First-principles data

| Crystal | Symmetry | Theory | Shear sound speed (polycrystalline) [km s⁻¹] | Debye temperature derived from elastic moduli [K] |
|---|---|---|---|---|
| Sc<sub>3</sub>Ir<sub>2</sub>Co | No. 164 | GGA-PBEsol | 2.598 | 345.3 |
| ordered Nb<sub>4</sub>B<sub>2</sub>SnSe<sub>0.5</sub>S<sub>0.5</sub> | No. 44 | SevenNet-l3i5 (machine-learned potential) | 2.495 | 331.5 |
| Ti3Ir2CoInGaAl | Pm | MACE-MPA-0 (machine-learned potential) | 2.520 | 337.6 |
| PdPtAg<sub>2</sub>O<sub>4</sub> | No. 10 | MACE-MPA-0 (machine-learned potential) | 1.749 | 242.6 |
| ordered Zr<sub>3</sub>Se<sub>1.5</sub>S<sub>0.5</sub> | No. 38 | GGA-PBEsol | 2.853 | 344.7 |
| ordered NbMnNiAl<sub>0.75</sub>Ga<sub>0.25</sub> | No. 215 | PET-OMat-S (machine-learned potential) | 2.759 | 388.2 |
| ordered CdTe<sub>0.375</sub>Se<sub>0.5</sub>S<sub>0.125</sub> | No. 8 | SevenNet-l3i5 (machine-learned potential) | 1.513 | 160.2 |
| TaWMo<sub>2</sub> | No. 44 | GGA-PBEsol | 2.910 | 385.1 |
| BeZnTeSe | Pmc21 | r²SCAN | 2.635 | 308.8 |
| NbSnPb | No. 9 | r²SCAN | 2.138 | 248.3 |
| Co<sub>10</sub>CuNi | No. 8 | MACE-MPA-0 (machine-learned potential) | 3.138 | 469.6 |
| Fe<sub>4</sub>Pt<sub>5</sub>Ni<sub>4</sub> | No. 87 | GGA-PBEsol | 2.419 | 346.3 |
| ordered Mg<sub>0.25</sub>Cd<sub>0.125</sub>Hg<sub>0.625</sub>Se<sub>0.25</sub>Te<sub>0.75</sub> | No. 1 | PET-MAD-S 1.6+D3(BJ) (machine-learned potential) | 1.325 | 138.8 |
| Y<sub>4</sub>NiPd<sub>3</sub>Si<sub>2</sub> | No. 8 | PET-OMat-S (machine-learned potential) | 2.162 | 268.1 |
| Mn<sub>2</sub>FeCo<sub>5</sub>Ni<sub>12</sub> | No. 6 | MEAM (force field) | 3.101 | 461.8 |
| Fe<sub>12</sub>Ga<sub>3</sub>Ge | No. 44 | PET-OMat-S (machine-learned potential) | 2.732 | 394.6 |
| Sn2PbCdTe4 | Cmmm | PET-OMAD-S (machine-learned potential) | 1.661 | 176.9 |
| V<sub>3</sub>CrPt<sub>12</sub> | No. 229 | SevenNet-l3i5 (machine-learned potential) | 2.133 | 288.5 |
| ordered Cu<sub>2</sub>CdGeSe<sub>0.5</sub>S<sub>0.5</sub>Te<sub>3</sub> | No. 8 | MACE-MPA-0 (machine-learned potential) | 1.720 | 189.6 |
| ordered CsPbI<sub>0.5</sub>Br<sub>2.5</sub> | No. 8 | PET-OMAD-S (machine-learned potential) | 1.147 | 113.2 |
| CaV<sub>2</sub>B<sub>6</sub> | No. 71 | GGA-PBEsol | 6.529 | 1010 |
| ordered SrMg<sub>1.5</sub>Cd<sub>0.5</sub>SbBi | No. 8 | PET-OMat-S (machine-learned potential) | 1.940 | 202.5 |
| ordered Sr<sub>0.5</sub>Ca<sub>0.5</sub>AgO<sub>2</sub> | No. 2 | r²SCAN | 2.647 | 362.5 |
| MnFe<sub>5</sub>Sn<sub>2</sub> | No. 38 | PET-OMat-S (machine-learned potential) | 2.675 | 367.1 |